DD-RSH-CAM + a hydrogenic model with r2SCAN's band mass run on orthorhombic germanium selenide, germanium-site lithium (remark: this method missed its lab check) finished: trap level Et − Ev (0/1-) = 0.04 eV, trap depth Ec − Et (0/1-) = 1.24 eV
rev-vdW-DF2 run on substitutional P on the Se site in a freestanding puckered SnSe monolayer (remark: depends on the cell's size; such values missed their lab check) finished: trap level Et − Ev (1+/0) = -0.25 eV, trap depth Ec − Et (1+/0) = 1.26 eV, Fermi-level position of the +1/0 charge-state transition, with the vacuum level as zero = -4.78 eV
r2SCAN with HSE06 band edges run on rutile tin dioxide, argon interstitial (remark: the carriers may be the host's own; a lower state may be missing; the host's gap may be too narrow; the carriers probably lie mostly on the host's atoms) finished: trap level Et − Ev (2+/0) = 1.22 eV, trap depth Ec − Et (2+/0) = 1.64 eV
r2SCAN+rVV10 with spin–orbit coupling run on tungsten on the boron site in freestanding monolayer h-BN (remark: such values missed their lab check) finished: trap level Et − Ev (2+/1+) = -1.51 eV, Fermi-level position of the +2/+1 charge-state transition, with the vacuum level as zero = -7.55 eV, trap level Et − Ev (1+/0) = 0.96 eV, Fermi-level position of the +1/0 charge-state transition, with the vacuum level as zero = -5.08 eV, trap level Et − Ev (0/1-) = 4.59 eV, Fermi-level position of the 0/-1 charge-state transition, with the vacuum level as zero = -1.46 eV
DD-RSH-CAM run on diamond cubic silicon, substitutional nickel dopant (remark: less sure for a partly filled d or f shell; this method missed its lab check) finished: trap level Et − Ev (0/1-) = 0.43 eV, trap depth Ec − Et (0/1-) = 0.66 eV; vs observed: Si (Fd-3m): defect level above the valence band 0.33 eV (single crystal, for Ni, acceptor), defect level below the conduction band 0.43 eV (for Ni, acceptor)
r2SCAN+rVV10 with spin–orbit coupling run on substitutional Cl on the S site in a freestanding puckered SnS monolayer (remark: such values missed their lab check) finished: trap level Et − Ev (1+/1-) = 1.56 eV, trap depth Ec − Et (1+/1-) = 0.23 eV, Fermi-level position of the +1/-1 charge-state transition, with the vacuum level as zero = -3.40 eV
r2SCAN+rVV10 with spin–orbit coupling run on free-standing single layer of 1T-ZrS₂ with one adsorbed chlorine atom (remark: such values missed their lab check) finished: trap level Et − Ev (1+/1-) = 0.55 eV, trap depth Ec − Et (1+/1-) = 0.94 eV, Fermi-level position of the +1/-1 charge-state transition, with the vacuum level as zero = -6.20 eV
r²SCAN run on bixbyite yttrium oxide, pair made of oxygen-site fluorine and oxygen-site fluorine, lowest formation energy configuration for each q (remark: not checked against measurements) finished: trap level Et − Ev (0/1-) = 4.44 eV, linear pressure coefficient of ε(0/-1) − E_VBM = 30 meV/GPa, pressure coefficient of the energy separation from the (0/-1) level up to the CBM = -3 meV/GPa